Calculated properties

## Ga2NP [Cm], +1.5% [001] uniaxial strain
PBEsol results
lattice parameter along the a axis: 12.92 Å
unit cell dimension b: 3.502 Å
unit-cell parameter c: 6.172 Å
ρ: 4.944 g/cc
average nearest-neighbour interatomic distance: 2.077 Å
shortest center-to-vertex distance in the P coordination polyhedron: 2.254 Å